1. BiSbO4 (bismuth antimonate) (Cmc21): TASK calculated minimum vertical band gap 3.873 eV
2. 3R-MoS2 (R3m), +3% uniaxial strain along [0001]: rev-vdW-DF2 calculated energy band gap 1.00 eV
3. Na2Mg2SbP (P4/nmm), 2 + 2 superlattice: PBEsol (remark: doubtful: two programs disagree under PBEsol) static ε_r 18.3
4. barium yttrium zinc germanide BaYZn2Ge2 (P-3m1): AM05 average volume per atom 23.0 Å^3/atom
5. Ta2HfC2Si (I4mm): PBEsol density of states N(E) averaged over approximately E_F ± 0.2 eV 0.390 states/eV per atom, Hill-averaged shear modulus G_H 95.37 GPa, polycrystalline Young's modulus (Hill) 246.0 GPa, c11 379.4 GPa, c12 143.2 GPa, c13 117.1 GPa
6. magnesium beryllium selenide MgBe2Se3 (Cc): r²SCAN ρ_calc 3.879 g cm⁻³, average nearest-neighbor distance 2.288 Å, lattice parameter a 6.625 Å, length of lattice vector b 11.59 Å, c lattice constant 6.567 Å, conventional unit-cell parameter β 108.5 deg
7. magnesium indium nitride Mg6In2N (Fm-3m): PET-OMAD-S (machine-learned potential) formation energy -0.29 eV per atom
8. BaB2SiSe6 (P1): PBEsol formation energy -0.66 eV per atom